First-principles data

| compound | system | theory | remark | result |
|---|---|---|---|---|
| BH2N(C(CH3)(NCH3))(CH3) on Co(0001) | - | detailed balance with unit sticking on rev-vdW-DF2 | this method missed its lab check on binding energies; a lower, chelated state may have been missed | common logarithm of the desorption rate coefficient k_des in s⁻¹ at 300 °C -1.1; common logarithm of the desorption rate coefficient k_des in s⁻¹ at 400 °C 1.9 |
| Ir(C2H4)2Cp adsorbed on Ir(211) | - | detailed balance with unit sticking on r2SCAN+rVV10//rev-vdW-DF2 | the same calculation in rev-vdW-DF2 missed its lab check on binding energies; an adsorbate's ring lies on the surface, and has nearly left its metal; some starts fell apart, so it may be short-lived | common logarithm of the desorption rate coefficient k_des in s⁻¹ at 200 °C -42.2; common logarithm of the desorption rate coefficient k_des in s⁻¹ at 300 °C -31.5; common logarithm of the desorption rate coefficient k_des in s⁻¹ at 400 °C -24.1 |
| BH3/Pt(111) adsorption system | - | detailed balance with unit sticking on RPBE//rev-vdW-DF2 | the same calculation in rev-vdW-DF2 missed its lab check on binding energies | common logarithm of the desorption rate coefficient k_des in s⁻¹ at 200 °C -1.7; common logarithm of the desorption rate coefficient k_des in s⁻¹ at 300 °C 1.5; common logarithm of the desorption rate coefficient k_des in s⁻¹ at 400 °C 3.7 |
| adsorbed CH3NCCH2 on the Al/Cu-terminated (001) facet of the η2 phase of CuAl (lattice parameters a > c > b) | - | detailed balance with unit sticking on RPBE//rev-vdW-DF2 | the same calculation in rev-vdW-DF2 missed its lab check on binding energies | common logarithm of the desorption rate coefficient k_des in s⁻¹ at 200 °C 0.6; common logarithm of the desorption rate coefficient k_des in s⁻¹ at 300 °C 3.8; common logarithm of the desorption rate coefficient k_des in s⁻¹ at 400 °C 6.0 |
| Al(acac)(CH3)2 adsorbed on Al/Cu-terminated θ-CuAl2(101) | acac: acetylacetonate | detailed balance with unit sticking on rev-vdW-DF2 | this method missed its lab check on binding energies | common logarithm of the desorption rate coefficient k_des in s⁻¹ at 200 °C 8.0; common logarithm of the desorption rate coefficient k_des in s⁻¹ at 300 °C 10.1; common logarithm of the desorption rate coefficient k_des in s⁻¹ at 400 °C 11.5 |
| AlH2Cl/D0_23-ZrAl3(110) (Al-terminated) | - | detailed balance with unit sticking on RPBE//rev-vdW-DF2 | the same calculation in rev-vdW-DF2 missed its lab check on binding energies | common logarithm of the desorption rate coefficient k_des in s⁻¹ at 200 °C -0.3; common logarithm of the desorption rate coefficient k_des in s⁻¹ at 300 °C 2.7; common logarithm of the desorption rate coefficient k_des in s⁻¹ at 400 °C 4.7 |
| CH3Br adsorbed on Si-terminated ZrSi2(021) (axes c < a < b) | - | detailed balance with unit sticking on optB88-vdW//rev-vdW-DF2 | the same calculation in rev-vdW-DF2 missed its lab check on binding energies | common logarithm of the desorption rate coefficient k_des in s⁻¹ at 200 °C 9.3; common logarithm of the desorption rate coefficient k_des in s⁻¹ at 300 °C 10.3; common logarithm of the desorption rate coefficient k_des in s⁻¹ at 400 °C 10.9 |
| Al(dmap)Cl2 adsorbed on Al-terminated Ni2Al3(10-11) | dmap: 1-dimethylamino-2-propoxide | detailed balance with unit sticking on r2SCAN+rVV10//rev-vdW-DF2 | the same calculation in rev-vdW-DF2 missed its lab check on binding energies | common logarithm of the desorption rate coefficient k_des in s⁻¹ at 200 °C -4.6; common logarithm of the desorption rate coefficient k_des in s⁻¹ at 300 °C -0.7; common logarithm of the desorption rate coefficient k_des in s⁻¹ at 400 °C 2.0 |
| HBr* on Si-terminated HfSi(210) (cell axes b < c < a) | - | detailed balance with unit sticking on RPBE//rev-vdW-DF2 | the same calculation in rev-vdW-DF2 missed its lab check on binding energies | common logarithm of the desorption rate coefficient k_des in s⁻¹ at 200 °C 13.3; common logarithm of the desorption rate coefficient k_des in s⁻¹ at 300 °C 13.5; common logarithm of the desorption rate coefficient k_des in s⁻¹ at 400 °C 13.6 |
| Al(CH3)Cl2 adsorbate on NiAl(100), Al-terminated | - | detailed balance with unit sticking on RPBE//rev-vdW-DF2 | the same calculation in rev-vdW-DF2 missed its lab check on binding energies | common logarithm of the desorption rate coefficient k_des in s⁻¹ at 200 °C -0.3; common logarithm of the desorption rate coefficient k_des in s⁻¹ at 300 °C 2.7; common logarithm of the desorption rate coefficient k_des in s⁻¹ at 400 °C 4.8 |
| cyclo[CH(SiI3)CHCHCHCH] adsorbed on Mo/Si-terminated tetragonal MoSi2(110) | - | detailed balance with unit sticking on r2SCAN+rVV10//rev-vdW-DF2 | the same calculation in rev-vdW-DF2 missed its lab check on binding energies; some starts fell apart, so it may be short-lived | common logarithm of the desorption rate coefficient k_des in s⁻¹ at 200 °C -11.7; common logarithm of the desorption rate coefficient k_des in s⁻¹ at 300 °C -6.5; common logarithm of the desorption rate coefficient k_des in s⁻¹ at 400 °C -2.9 |
| NHNH/Rh(100) adsorption system | - | detailed balance with unit sticking on RPBE//rev-vdW-DF2 | the same calculation in rev-vdW-DF2 missed its lab check on binding energies | common logarithm of the desorption rate coefficient k_des in s⁻¹ at 200 °C -3.8; common logarithm of the desorption rate coefficient k_des in s⁻¹ at 300 °C -0.1; common logarithm of the desorption rate coefficient k_des in s⁻¹ at 400 °C 2.5 |
| Al(Me-amd)Cl2 adsorbed on Al/Ir-terminated IrAl(110) | Me-amd: N,N'-dimethylacetamidinate | detailed balance with unit sticking on rev-vdW-DF2 | this method missed its lab check on binding energies | common logarithm of the desorption rate coefficient k_des in s⁻¹ at 200 °C -1.0; common logarithm of the desorption rate coefficient k_des in s⁻¹ at 300 °C 2.8 |
| CO adsorbed on the Hf/N-terminated HfN(100) surface | - | detailed balance with unit sticking on r2SCAN+rVV10//rev-vdW-DF2 | the same calculation in rev-vdW-DF2 missed its lab check on binding energies | common logarithm of the desorption rate coefficient k_des in s⁻¹ at 200 °C 2.3; common logarithm of the desorption rate coefficient k_des in s⁻¹ at 300 °C 4.5; common logarithm of the desorption rate coefficient k_des in s⁻¹ at 400 °C 6.0 |